We ran HSE06 on S replacing O in B1 magnesium oxide (most stable geometry for each charge state) (remark: the supercell may bias an open shell's anisotropy; a charge isn't stable at this strain; not checked against measurements) and found that its defect level (+2/+1) above E$_v$ with +2% biaxial strain in the (001) plane, in the energetically preferred orientation is 0.612 eV.
We ran HSE06 on a Si monovacancy in 3C-silicon carbide (most stable geometry for each charge state) (remark: the same atoms are lower as another defect; the spin is unsure; a charge isn't stable at this strain; not checked against measurements) and found that its defect level (+1/0) above E$_v$ with +2% biaxial strain in the (001) plane, in the energetically preferred orientation is -0.082 eV.